Calculated properties

Calculations on substitutional O on the As site adjacent to substitutional S on the As site in zincblende GaAs (charge +1, spin 1/2, about Cs symmetry, nucleus: Ga with 4 As at 2.45 Å, 4.08 Å from the atom with the most spin, mean of 2 alike) with DD-PBE0 on HSE06 geometries (remark: this charge is never the stable one; the isotropic part lacks core polarization) yield an A<sub>iso</sub>(⁶⁹Ga) of 81.0 MHz and a dipolar hyperfine coupling T(⁶⁹Ga) (A∥ = A<sub>iso</sub> + 2T) of 6.10 MHz.

With r2SCAN+rVV10, we obtain for wz-GaN with a cation-site Nd concentration of 25% (zero pressure, single Ga<sub>36</sub>Nd<sub>12</sub>N<sub>48</sub> SQS realization, uniform (no nucleation or domain walls) switching through the layered hexagonal structure) (remark: not checked against measurements) a transition-state energy for polarization switching, relative to the initial polar state of 366.8 meV per formula unit, a relative energy of the reversed state (initial state = 0, dopants not redistributed) of 12.8 meV per formula unit and a spontaneous polarisation along c, taken as half the switched charge of 113.7 μC/cm2.

Calculations on a Si dangling bond (backed by three Si) near the interface of SiO2 on Si(001) (0.7 Å into the Si from interface 2, total charge 0, reaction: Si-F + H2O → Si-OH + HF) with HISS (remark: one path at one site in one model; not checked against measurements) yield an E<sub>IS</sub> − [E(neutral passivated site) + E(H<sub>2</sub>O, gas)] of -0.10 eV, a ΔE<sub>TS</sub> relative to a lone neutral passivated DB and H<sub>2</sub>O gas of 1.17 eV and a final-state energy relative to the isolated neutral passivated site and gas-phase H<sub>2</sub>O of 0.15 eV.

With r2SCAN meta-GGA, we obtain for a hydroxyl's H at interstitial H (charge +1) in amorphous In-Ga oxide (In:Ga = 3:1) (remark: such values missed their lab check, which had only other elements; a learned potential made the glass; some sites aren't minima in HSE06; some sites include a lasting rearrangement of the glass) an absolute ²H quadrupole coupling constant C_Q, averaged over the 3 sites where the attached O is coordinated by 1 In and 1 Ga of 0.259 MHz.

With LDA on rescaled PBEsol geometries, we obtain for the step along [011] on the (100) surface of Pt [Fm-3m] (unreconstructed, one layer high) (remark: the same calculation in r2SCAN+rVV10 missed its lab check; not converged with the slab's thickness or the k-mesh) an E<sub>step</sub> per unit length (extrapolated to L → ∞ from terrace widths L = 4.2–15.2 Å) of 11.5 meV/Å.

Calculations on Ag on Si's site in alpha-quartz SiO2 [P3221] (net spin 0 μB at charge -1 and 1 μB at charge -2) with HISS yield a mass-weighted displacement ΔQ between charge states -1 and -2 of 9.69 amu^½ Å and a maximum atomic displacement between charge states -1 and -2 of 0.68 Å.

Calculations on nickel at the coincidence-lattice interface of copper (111) with the oxygen-terminated (0001) face of α-quartz SiO<sub>2</sub> (most compressed Cu site, solute density 1/0.66 nm⁻², coincidence cell 4:1, twist 0°, ε(SiO<sub>2</sub>) = 2.8%, 2.8%) with r2SCAN meta-GGA (remark: not checked against measurements; an idealized interface, with no sites tried inside the SiO2) yield a segregation energy relative to a substitutional site in bulk Cu (negative = favorable segregation) of -0.03 eV.

With ωB97M-V/SMD//B3LYP-D4, we obtain for the aqueous oxidation of the Si-H bond of SiH3-H by H2SO5 (3 further explicit waters, etchant at 1 mol/L, its parts already together, one-step oxidation) (remark: this method missed its lab check; probably too high, as this functional overestimates saddles with a long O-O bond) a Gibbs energy barrier at 25 °C measured from the free reactants (Si-H and O-O bond scission, Si-O and H-O bond formation, transfer of 2 H) of 154.0 kJ/mol.

With transition-state theory with Eckart tunneling on CCSD(T)//ωB97X-D3(BJ), we obtain for the gas-phase formation of B(OCH<sub>3</sub>)<sub>3</sub> and HCl from BCl(OCH<sub>3</sub>)<sub>2</sub> and CH<sub>3</sub>OH by protonolysis (remark: the same calculation in ωB97M-V missed its lab check on rates) a log10(k<sub>∞</sub>/cm³ molecule⁻¹ s⁻¹) at 100 °C of -19.1, a log10(k<sub>∞</sub>/cm³ molecule⁻¹ s⁻¹) at 200 °C of -18.2, a log10(k<sub>∞</sub>/cm³ molecule⁻¹ s⁻¹) at 300 °C of -17.6 and a log10(k<sub>∞</sub>/cm³ molecule⁻¹ s⁻¹) at 400 °C of -17.1.

With r2SCAN + T-matrix and Boltzmann transport, we obtain for substitutional K in diamond cubic Si [Fd-3m] (neutral, off-center K, 1 unpaired electron, defect concentration 1×10²⁰ cm⁻³) (remark: this method missed its lab check; leaves out scattering by the defect's spin or reorientation; rough, as an atom is too loosely held to be harmonic) a κ<sub>L</sub> at 200 K of 71.7 W/(m·K), a κ<sub>L</sub> at 400 K of 42.7 W/(m·K) and a κ<sub>L</sub> at 600 K of 31.9 W/(m·K).

With r2SCAN+rVV10 on r2SCAN geometries, we obtain for the recoil ejection of SiCl from the surface of 2×1-reconstructed Si<sub>0.5</sub>Ge<sub>0.5</sub>(100) with one H on each dimer atom, modified by H-to-Cl replacement at 3.3 per nm² (SiCl launched as a whole along the outward normal, its Si having 3 bonds to surface Ge and lying 1.93 Å below the outermost atom, 1.22 nm² surface cell, T = 0 K) (remark: not checked against measurements) a frozen-geometry removal energy E<sub>rem</sub> of neutral SiCl of 6.08 eV.

Calculations on a 3-atom Re cluster on the bare RuAl(110) surface (adsorption only, no surface reaction) with r2SCAN+rVV10 (remark: this method missed its lab check; the program warned about an electronic state; the slab's magnetism may be an artefact) yield an energy of the heaped or upright form relative to the flat-lying form of 1.38 eV.